DFT results

Compound, Symmetry, System, Method, Remark, Result
NbWO4 (niobium tungsten oxide), I-4m2, "(100) surface plane, film 4.0 angstroms in thickness", GGA-PBE, -, electron work function 3.93 eV
ScNb2VB4 (scandium niobium vanadium boride), Amm2, -, RPBE, -, electronic density of states near the Fermi level (within about 0.2 eV) 0.468 states/eV per atom
Ta-V-Mo compound TaV4Mo, F-43m, "vanadium-site iron (Fe_V), site fraction 1/16", r²SCAN, -, substitution energy E_sub 0.14 eV
alpha-Ga2O3, R-3c, "(10-11) surface, 6.3 Å film", PBE+D3, doubtful: it includes the strain energy of another functional's geometry, surface energy γ 0.91 J/m^2